{"compound": "non-crystalline HfO2 with 6.7 surface OH groups per square nanometer", "system": "reaction O-H* + HfCl4 → O-HfCl3* + HCl at a full inhibitor layer of 1-hexyne (bound by BuCCH + OH* → C6H9* + H2O; 5.0 per nm²), less one molecule per cell,, 10 Pa gas pressure, 1.19 nm² cell", "method": "transition-state theory on optB88-vdW//r2SCAN+rVV10", "remark": "not checked against measurements; from a constrained structure, not a true saddle; one patch of a glass that a learned potential made; the separated products may be too high; the true top may be higher; with estimated vibrations", "log10 of the net rate per site in s⁻¹ at 150 °C, ignoring competing reactions": 2.3, "log10 of the net rate per site in s⁻¹ at 250 °C, ignoring competing reactions": 1.6, "log10 of the net rate per site in s⁻¹ at 350 °C, ignoring competing reactions": 1.2}
{"compound": "clean (110) facet of W", "system": "reaction Hf(NMe2)4 → C8H23HfN4* + H* (by C-H scission; Hf(NMe2)4 = tetrakis(dimethylamido)hafnium) at a full inhibitor layer of (tert-butyl)(dimethylamino)dimethylsilane (bound by SiMe2(tBu)(NMe2) → SiC8H20N* + ½ H2; 2.0 per nm²), 10 Pa gas pressure, 1.48 nm² cell", "method": "transition-state theory on optB88-vdW//r2SCAN+rVV10", "remark": "not checked against measurements; a product has no bond to the surface, and might desorb; assumes that the H is carried off; the inhibitors move aside, over an unknown barrier; with estimated vibrations", "log10 of the net rate per site in s⁻¹ at 150 °C, ignoring competing reactions": -25.6, "log10 of the net rate per site in s⁻¹ at 250 °C, ignoring competing reactions": -22.0, "log10 of the net rate per site in s⁻¹ at 350 °C, ignoring competing reactions": -19.5}